Calculated properties

| formula | symmetry | method | result |
|---|---|---|---|
| IrInBr6 | No. 5 | r2SCAN + SOC | valence-band spin splitting 36 meV; conduction band spin-splitting energy 8 meV; conduction band spin splitting parameter α_c 0.05 eV Å |
| C18H10F8 | P-1 | r2SCAN + SOC | valence-band spin splitting 0.00 meV; spin-splitting parameter α of the valence band 0.00 eV Å; conduction band spin-splitting energy 0.00 meV; conduction band spin splitting parameter α_c 0.00 eV Å |
| ScPoI | No. 59 | r2SCAN + SOC | valence-band spin splitting 0.00 meV; spin-splitting parameter α of the valence band 0.00 eV Å; conduction band spin-splitting energy 0.00 meV; conduction band spin splitting parameter α_c 0.00 eV Å |
| LaC2BrO6 | C2/c | r2SCAN + SOC | valence-band spin splitting 0.00 meV; spin-splitting parameter α of the valence band 0.00 eV Å; conduction band spin-splitting energy 0.00 meV; conduction band spin splitting parameter α_c 0.00 eV Å |
| AlInTe3 | No. 9 | r2SCAN + SOC | valence-band spin splitting 14 meV; spin-splitting parameter α of the valence band 0.34 eV Å; conduction band spin-splitting energy 17 meV |
| TlTa3O6(SeO3)2 | P-3m1 | r2SCAN + SOC | valence-band spin splitting 0.00 meV; spin-splitting parameter α of the valence band 0.00 eV Å; conduction band spin-splitting energy 0.00 meV; conduction band spin splitting parameter α_c 0.00 eV Å |
| C18H14OS2 | No. 2 | r2SCAN + SOC | valence-band spin splitting 0.00 meV; spin-splitting parameter α of the valence band 0.00 eV Å; conduction band spin-splitting energy 0.00 meV; conduction band spin splitting parameter α_c 0.00 eV Å |
| AcNa2KBr6 | No. 146 | r2SCAN + SOC | valence-band spin splitting 5 meV; conduction band spin-splitting energy 0.00 meV; conduction band spin splitting parameter α_c 0.09 eV Å |
| BiPb2LiO4 | No. 59 | r2SCAN + SOC | valence-band spin splitting 0.00 meV; spin-splitting parameter α of the valence band 0.00 eV Å; conduction band spin-splitting energy 0.00 meV; conduction band spin splitting parameter α_c 0.00 eV Å |
| C10H9ClN2O | P-1 | r2SCAN + SOC | valence-band spin splitting 0.00 meV; spin-splitting parameter α of the valence band 0.00 eV Å; conduction band spin-splitting energy 0.00 meV; conduction band spin splitting parameter α_c 0.00 eV Å |
| Ce3LiNa3S8 | No. 166 | r2SCAN + SOC | valence-band spin splitting 0.00 meV; spin-splitting parameter α of the valence band 0.00 eV Å; conduction band spin-splitting energy 0.00 meV; conduction band spin splitting parameter α_c 0.00 eV Å |
| C6H4B2O4 | Pbca | r2SCAN + SOC | valence-band spin splitting 0.00 meV; spin-splitting parameter α of the valence band 0.00 eV Å; conduction band spin-splitting energy 0.00 meV; conduction band spin splitting parameter α_c 0.00 eV Å |